First-principles data

Formula  Symmetry  System  Method  Remark  Result  observed
PbTi2SnO6  P4/mmm  pressure: 12 GPa  HSE06  -  calculated band gap 2.13 eV  -
ordered W0.75Mo0.25S2  Imm2  biaxial ε_∥ = +1.5%, (010) plane  PET-OMAD-S+D3(BJ) (machine-learned potential)  -  energy relative to the unstrained cell 7.143 meV/atom; mean in-plane stress, positive in tension 4.507 GPa  -
corundum V2O3  R-3c  +2.4% uniaxial strain along [0001], other dimensions held  r²SCAN+rVV10  -  net magnetic moment 0.80 μB per atom  -
FeB-type hafnium monosilicide  -  -  SCAN  doubtful: it includes the strain energy of another functional's geometry  formation energy -0.81 eV per atom  formation enthalpy -142 kJ/mol (298 K)
PtSSe  P-1  -  PBE+D3(BJ)  -  lattice constant a 3.668 Å; lattice constant b 6.054 Å; lattice constant c 6.106 Å; density 9.005 g/cm³; mean distance to the nearest neighbour 2.433 Å  -
defect chalcopyrite cadmium gallium selenide  I-4  -  PBE  -  calculated band gap 1.30 eV  band gap 2.43 eV (single crystal, photoelectric measurements)
Ta2NbN3  P-6  +2% (10-10) biaxial strain, out-of-plane dimension fixed  PBEsol  -  energy relative to the unstrained cell 19.79 meV/atom; mean in-plane stress, positive in tension 14.09 GPa  -
YSc6N7  C2/m  +2% biaxial strain in the (010) plane, other dimensions held  PBE  -  energy relative to the unstrained cell 13.47 meV/atom; mean in-plane stress, positive in tension 8.605 GPa  -
Ni3Fe  I4/mmm  -  PBE  -  net magnetic moment 1.15 μB per atom  Fe0.25Ni0.75 (Pm-3m): saturation moment per atom 1.22 μB (single crystal, 300 K, atomically ordered, volume magnetization)
Na4SnO4  P-1  -  HSE06@PBE  -  calculated band gap 3.67 eV  -
TaNbCN  R3m  -  PBE  -  density of states within about 0.2 eV of the Fermi level 0.304 states/eV per atom; mean Fermi velocity 7.740 10⁵ m/s  -
ordered InCl0.5Br0.5  P4/mmm  -  WC  -  bulk modulus 32 GPa  -
Cd2Zn2S3Se  Pmm2  -  PET-MAD-S 1.6+D3(BJ) (machine-learned potential)  without LO-TO splitting  highest zone-center phonon frequency 318 cm⁻¹  -
MnRuO3  R3c  -  PW91  doubtful: it includes the strain energy of another functional's geometry  formation energy -1.28 eV per atom  -
K4As3  Cmcm  -  r2SCAN  -  calculated band gap 0.00 eV  -
aluminum tantalate (AlTaO4)  C2/m  +3% shear, axes [010] and [001]  PBE  -  energy relative to the unstrained cell 2.409 meV/atom; shear stress 2.121 GPa  -
GeSi13  R3m  +2% (0001) biaxial strain, out-of-plane dimension fixed  Tersoff (force field)  -  energy relative to the unstrained cell 11.53 meV/atom; mean in-plane stress, positive in tension 4.382 GPa  -
berlinite (aluminum phosphate)  -  pressure: 15 GPa  PBEsol  -  change in volume -23.90 %  -
FeYAsS  P4/nmm  spins ferromagnetic  WC  -  density of states within about 0.4 eV of the Fermi level 0.621 states/eV per atom; spin polarisation near the Fermi level -53.20 %; largest spin moment on one atom 1.781 μB  -
CuPt-ordered In0.5Ga0.5Sb  -  -  PBE+D3(BJ)  -  volume 31.9 Å³ per atom  -
Ce2NiSi3  P-6m2  -  PBEsol  -  density 6.334 g/cm³; mean distance to the nearest neighbour 2.554 Å; lattice constant a 4.032 Å; lattice constant c 7.881 Å; mean distance from the Ce site to its 12 nearest neighbours 3.050 Å  -
Zr2TiSnS8  C2/m  biaxial ε_∥ = +0.8%, (100) plane  PET-MAD-S 1.6 (machine-learned potential)  -  energy relative to the unstrained cell 0.655 meV/atom; mean in-plane stress, positive in tension 0.577 GPa  -
rock salt magnesium telluride  -  -  r2SCAN  -  bulk modulus 50 GPa  -
Al3PAs2  Imm2  on the lattice of Ga3PAs2  WC  -  hole mass (harmonic mean over directions) 0.272 m_e  -